bare Mo(110) slab, surface Mo atom (bonded to 10 Mo, and to N of the adsorbate; 0.1 Å above the adsorbate-free surface's top heavy atom) beside intact adsorbed SiH3(NMe2), coverage 0.89 per nm²; RPBE ΔSCF on r2SCAN+rVV10 geometries (remark: its lab check passed, but had no case like this; at best metastable, as a reacted form is lower); E_B(Mo 3d5/2) (E_F = 0, calibrated to one experimental line): 227.82 eV; E_B(Mo 3d5/2) − E_B(substrate Mo 3d5/2): -0.08 eV